DFT results

am-InGaZnO4, O atom (bonded to 1 In and 2 Ga; 2.49 Å from the defect) at interstitial H (charge -1; as H on metal; nearest metals Ga at 1.9 Å, In at 1.9 Å, Ga at 3.2 Å, Ga at 3.2 Å and Ga at 3.4 Å) by LAK on r²SCAN geometries (remark: such values missed their lab check; a learned potential made the glass; usually not the lowest form at this charge; includes a lasting rearrangement of the glass) -> quadrupole coupling C_Q of ¹⁷O 4.36 MHz
amorphous ternary oxide containing indium and zinc in a mole ratio of 1 to 3, O atom (bonded to 1 In and 3 Zn at 1.99 to 2.25 Å), defect-free, quenched sample 3 by LAK on r²SCAN geometries (remark: such values missed their lab check; a learned potential made the glass) -> quadrupole coupling C_Q of ¹⁷O 1.64 MHz
am-In2O3, O atom (bonded to 4 In; 3.06 Å from the defect) at an O vacancy (charge 0; the missing O was bonded to 4 In; nearest metals In at 1.8 Å, In at 2.0 Å, In at 2.6 Å, In at 3.0 Å and In at 3.7 Å) by HSE06 on r²SCAN geometries (remark: such values missed their lab check; a learned potential made the glass; it may ionize in a larger cell) -> quadrupole coupling C_Q of ¹⁷O -3.21 MHz
amorphous indium gallium zinc oxide with an atomic ratio of In:Ga:Zn = 2:1:2, O atom (bonded to 2 In, 1 Ga and 1 Zn; 3.19 Å from the defect) at an O vacancy holding two H (charge 0; as two H on metals; the missing O was bonded to 2 In and 2 Zn; nearest metals In at 2.2 Å, In at 2.2 Å, Zn at 2.6 Å, Zn at 3.1 Å and In at 3.7 Å) by r2SCAN meta-GGA (remark: such values missed their lab check; a learned potential made the glass) -> quadrupole coupling C_Q of ¹⁷O -1.82 MHz, field-gradient asymmetry η 0.79
amorphous indium gallium zinc oxide with an atomic ratio of In:Ga:Zn = 2:2:1, O atom (of a hydroxyl; neighbours Ga at 1.92 Å (which has 5 O), Zn at 2.00 Å (4 O); H at 0.995 Å; 1.0 Å from the defect) at interstitial H (charge +1; as a hydroxyl; nearest metals Ga at 2.3 Å, Zn at 2.5 Å, Zn at 2.9 Å, In at 3.0 Å and In at 3.1 Å) by HSE06 on r²SCAN geometries (remark: such values missed their lab check; a learned potential made the glass) -> quadrupole coupling C_Q of ¹⁷O 6.02 MHz, field-gradient asymmetry η 0.39
amorphous ternary oxide containing indium and gallium in a mole ratio of 1 to 2, O atom (bonded to 2 In and 2 Ga; 3.18 Å from the defect) at an O vacancy holding one H (charge +1; as H on metal; the missing O was bonded to 1 In and 3 Ga; nearest metals Ga at 2.1 Å, Ga at 2.1 Å, In at 2.2 Å, Ga at 2.4 Å and Ga at 3.2 Å) by r2SCAN meta-GGA (remark: such values missed their lab check; a learned potential made the glass) -> quadrupole coupling C_Q of ¹⁷O 2.72 MHz, field-gradient asymmetry η 0.66
amorphous ternary oxide containing gallium and zinc in a mole ratio of 2 to 1, O atom (bonded to 2 Ga and 1 Zn at 1.81 to 1.99 Å) (the highest in coupling of 3 such), defect-free, quenched sample 1 by r2SCAN meta-GGA (remark: such values missed their lab check; a learned potential made the glass) -> quadrupole coupling C_Q of ¹⁷O 5.50 MHz, field-gradient asymmetry η 0.15
amorphous In-Ga-Zn oxide (In:Ga:Zn = 2:1:1), O atom (bonded to 2 In and 1 Ga; 2.95 Å from the defect) at an O vacancy holding two H (charge +2; as one H on metal and a hydroxyl; the missing O was bonded to 4 In; nearest metals In at 2.0 Å, In at 2.3 Å, In at 2.4 Å, In at 2.7 Å and In at 3.6 Å) by HSE06 on r²SCAN geometries (remark: such values missed their lab check; a learned potential made the glass) -> quadrupole coupling C_Q of ¹⁷O 6.11 MHz
amorphous ternary oxide containing indium and zinc in a mole ratio of 1 to 1, O atom (bonded to 3 In and 1 Zn; 3.04 Å from the defect) at an O vacancy holding two H (charge 0; as two H on metals; the missing O was bonded to 2 In and 1 Zn; nearest metals Zn at 1.9 Å, In at 2.0 Å, In at 2.1 Å, In at 3.1 Å and In at 3.4 Å) by HSE06 on r²SCAN geometries (remark: such values missed their lab check; a learned potential made the glass; includes a lasting rearrangement of the glass; the sign means little, as η is near 1) -> quadrupole coupling C_Q of ¹⁷O -1.93 MHz
amorphous indium gallium zinc oxide with an atomic ratio of In:Ga:Zn = 3:1:2, O atom (bonded to 3 In and 1 Zn; 3.11 Å from the defect) at an O vacancy holding one H (charge +1; as H on metal; the missing O was bonded to 2 In and 1 Ga; nearest metals In at 2.0 Å, In at 2.4 Å, Ga at 2.4 Å, Ga at 3.2 Å and Zn at 3.5 Å) by r2SCAN meta-GGA (remark: such values missed their lab check; a learned potential made the glass) -> quadrupole coupling C_Q of ¹⁷O 4.18 MHz, field-gradient asymmetry η 0.29
amorphous indium gallium zinc oxide with an atomic ratio of In:Ga:Zn = 5:1:6, O atom (bonded to 4 In at 2.07 to 2.42 Å), defect-free, quenched sample 3 by HSE06 on r²SCAN geometries (remark: such values missed their lab check; a learned potential made the glass) -> quadrupole coupling C_Q of ¹⁷O 2.43 MHz
amorphous In-Zn oxide (In:Zn = 1:2), O atom (bonded to 2 In and 2 Zn; 3.56 Å from the defect) at an O vacancy holding one H (charge -1; as H on metal; the missing O was bonded to 2 In and 2 Zn; nearest metals Zn at 1.9 Å, Zn at 2.0 Å, In at 2.2 Å, In at 2.4 Å and Zn at 3.3 Å) by r2SCAN meta-GGA (remark: such values missed their lab check; a learned potential made the glass; it may ionize in a larger cell; metals trap two of the electrons, and in HSE06 such forms are almost never as stable as charge +1) -> quadrupole coupling C_Q of ¹⁷O -1.98 MHz, field-gradient asymmetry η 0.83
amorphous indium gallium zinc oxide with an atomic ratio of In:Ga:Zn = 3:1:1, O atom (bonded to 3 In and 1 Zn; 3.59 Å from the defect) at interstitial H (charge -1; as a hydroxyl; nearest metals In at 2.5 Å, Zn at 2.7 Å, In at 2.7 Å, In at 2.8 Å and Zn at 3.1 Å) by HSE06 on r²SCAN geometries (remark: such values missed their lab check; a learned potential made the glass; it may ionize in a larger cell; metals trap two of the electrons, and in HSE06 such forms are almost never as stable as charge +1) -> quadrupole coupling C_Q of ¹⁷O 2.18 MHz
amorphous indium gallium zinc oxide with an atomic ratio of In:Ga:Zn = 10:1:1, O atom (bonded to 3 In and 1 Ga; 3.32 Å from the defect) at interstitial H (charge -1; as H on metal; nearest metals In at 1.8 Å, In at 1.9 Å, Ga at 3.1 Å, Ga at 3.3 Å and In at 3.3 Å) by HSE06 on r²SCAN geometries (remark: such values missed their lab check; a learned potential made the glass; usually not the lowest form at this charge; includes a lasting rearrangement of the glass) -> quadrupole coupling C_Q of ¹⁷O -2.54 MHz
amorphous In-Ga-Zn oxide (In:Ga:Zn = 1:3:2), O atom (bonded to 2 Ga and 1 Zn at 1.88 to 2.04 Å), defect-free, quenched sample 5 by HSE06 on r²SCAN geometries (remark: such values missed their lab check; a learned potential made the glass) -> quadrupole coupling C_Q of ¹⁷O 3.26 MHz
amorphous ternary oxide containing indium and gallium in a mole ratio of 3 to 1, O atom (bonded to 4 In at 2.12 to 2.31 Å), defect-free, quenched sample 4 by r²SCAN with semicore states (remark: such values missed their lab check; a learned potential made the glass) -> quadrupole coupling C_Q of ¹⁷O 2.31 MHz
am-Ga2O3, O atom (bonded to 3 Ga; 3.01 Å from the defect) at an O vacancy holding two H (charge 0; as two H on metals; the missing O was bonded to 3 Ga; nearest metals Ga at 1.6 Å, Ga at 1.8 Å, Ga at 2.7 Å, Ga at 2.8 Å and Ga at 3.4 Å) by HSE06 on r²SCAN geometries (remark: such values missed their lab check; a learned potential made the glass) -> quadrupole coupling C_Q of ¹⁷O 4.31 MHz
amorphous indium gallium zinc oxide with an atomic ratio of In:Ga:Zn = 4:2:3, O atom (bonded to 2 In, 1 Ga and 1 Zn; 3.24 Å from the defect) at an O vacancy holding one H (charge +1; as H on metal; the missing O was bonded to 1 In, 1 Ga and 2 Zn; nearest metals Zn at 1.9 Å, Zn at 2.0 Å, Ga at 2.9 Å, Ga at 3.0 Å and In at 3.7 Å) by HSE06 on r²SCAN geometries (remark: such values missed their lab check; a learned potential made the glass; includes a lasting rearrangement of the glass) -> quadrupole coupling C_Q of ¹⁷O -3.34 MHz